| formula | space group | system | theory | remark | formation energy [eV] |
|---|---|---|---|---|---|
| Pb2Mg2Se3Te | P1, #1 | neutral Se_i center, pure-element reservoirs, 32-atom supercell | HSE | doubtful: it includes the strain energy of another functional's geometry | -0.04 |
| Sn4AuPd3Ba2 | P-4m2, #115 | neutral Au_Pd center (4-fold site), pure-element reservoirs, 30-atom supercell | vdW-DF2 | doubtful: it includes the strain energy of another functional's geometry | 0.39 |
| Mo3TiS7Se | Pm, #6 | neutral V_S center (site 7 of 7), pure-element reservoirs, 24-atom supercell | MACE-MPA-0 (machine-learned potential) | doubtful: it includes the strain energy of another functional's geometry | 2.49 |
| UPTe | I4/mmm, #139 | neutral P_Te center, pure-element reservoirs, 30-atom supercell | LDA | doubtful: it includes the strain energy of another functional's geometry | 0.21 |
| Ti3CAsN | P-3m1, #164 | neutral V_C center, pure-element reservoirs, 48-atom supercell | r²SCAN | - | 2.58 |
| Sr3VSi2O8 | P-3m1 | neutral Si vacancy, 42-atom cell, from the pure elements | GGA-PBEsol | - | 3.37 |
| AgS2 | Cc, #9 | neutral V_Ag center (site 2 of 2), S-rich limit, 36-atom supercell | PET-MAD-S 1.6 (machine-learned potential) | - | 0.38 |
| BaSr2O | Fd-3m | neutral Sr vacancy, 32-atom cell, from the pure elements | r²SCAN | doubtful | 0.12 |
| Y2Fe3Al | R-3m | neutral Fe-on-Al antisite, 24-atom cell, from the pure elements | HSE | doubtful: it includes the strain energy of another functional's geometry | 0.78 |
| RuBe2 | P63/mmc, #194 | neutral V_Be center (site 2 of 2), Be-rich limit, 36-atom supercell | HSE | doubtful: it includes the strain energy of another functional's geometry | 2.13 |
| SiSn | Fmmm, #69 | neutral H_i center, Sn-rich limit, 32-atom supercell | r²SCAN | - | 0.64 |
| Sb4STe5 | - | neutral V_Sb center (next to 2 S and 4 Te) in a sheet, pure-element reservoirs, 40-atom supercell | GGA-PBEsol | - | 1.55 |
| SnGe3 | I-42d | neutral Sn vacancy, 32-atom cell, Ge-rich | PET-OMat-S (machine-learned potential) | - | 2.45 |
| SnGe2Si4 | R3m, #160 | neutral V_Si center (site 5 of 8), pure-element reservoirs, 42-atom supercell | HSE | doubtful: it includes the strain energy of another functional's geometry | 1.89 |
| CdHg2ZnTe4 | P-4m2 | neutral Te interstitial, 32-atom cell, from the pure elements | GGA-PBEsol | - | 1.54 |
| Ag3LiBr4 | I-42m, #121 | neutral V_Ag center (site 2 of 2), pure-element reservoirs, 32-atom supercell | revTPSS | doubtful: it includes the strain energy of another functional's geometry | 0.54 |
| Sn4S5Te3 | P3m1, #156 | neutral V_S center (site 3 of 5), pure-element reservoirs, 36-atom supercell | PET-OMat-S (machine-learned potential) | doubtful: it includes the strain energy of another functional's geometry | 1.66 |
| Pb2CdSeTe2 | P3m1 | neutral O interstitial, 24-atom cell, from the pure elements | LDA | doubtful: it includes the strain energy of another functional's geometry | -1.51 |
| SnIn5 | R32, #155 | neutral V_In center (next to 10 In and 2 Sn), Sn-rich limit, 24-atom supercell | HSE | doubtful: it includes the strain energy of another functional's geometry | 0.28 |
| Hf3GeO8 | P2/m, #10 | neutral Ge_Hf center (site 2 of 2), pure-element reservoirs, 24-atom supercell | LAK | doubtful: it includes the strain energy of another functional's geometry | 6.78 |
| Pd14MnMg | P4/mmm, #123 | neutral V_Pd center (site 1 of 5), pure-element reservoirs, 32-atom supercell | MACE-MPA-0 (machine-learned potential) | - | 1.31 |
| Ni4AlGe | Pmc21 | neutral Al-on-Ge antisite, 24-atom cell, from the pure elements | LDA | doubtful: it includes the strain energy of another functional's geometry | -0.63 |
| Ir5ZrP | P4/mmm, #123 | neutral Ir_Zr center, pure-element reservoirs, 28-atom supercell | LDA | doubtful: it includes the strain energy of another functional's geometry | 4.22 |
| SnTi2TaS8 | C2/m, #12 | neutral V_S center (site 2 of 4), pure-element reservoirs, 24-atom supercell | r²SCAN+D3(BJ) | - | 2.99 |
| In6N5As | Cm, #8 | neutral H_i center, pure-element reservoirs, 36-atom supercell | MS0 | doubtful: it includes the strain energy of another functional's geometry | 0.24 |
| MoTa8 | I4/mmm, #139 | neutral N_i center, pure-element reservoirs, 27-atom supercell | HSE | doubtful: it includes the strain energy of another functional's geometry | -3.07 |
| Na3POS3 | Cmc21, #36 | neutral H_i center, pure-element reservoirs, 32-atom supercell | r²SCAN | - | 1.82 |
| Ba2Mg4GaSn3 | P-4m2 | neutral Mg vacancy (site 2 of 3), 30-atom cell, from the pure elements | SOGGA11 | doubtful: it includes the strain energy of another functional's geometry | 2.21 |
| Hg2Zn4STe5 | Cm | neutral Hg vacancy (next to 1 S and 3 Te), 36-atom cell, from the pure elements | PET-MAD-S 1.6 (machine-learned potential) | - | 1.40 |
| AlInN2 | Pmn21, #31 | neutral V_In center (site 2 of 2), pure-element reservoirs, 32-atom supercell | MACE-MPA-0+D3(BJ) (machine-learned potential) | - | 5.61 |
| Mo2WS6 | Cm, #8 | neutral S_Mo center, pure-element reservoirs, 36-atom supercell | LDA | doubtful: it includes the strain energy of another functional's geometry | 5.72 |
| B6P3AsSb2 | Cm, #8 | neutral P_B center (next to 4 P), pure-element reservoirs, 36-atom supercell | vdW-DF2 | doubtful: it includes the strain energy of another functional's geometry | 3.59 |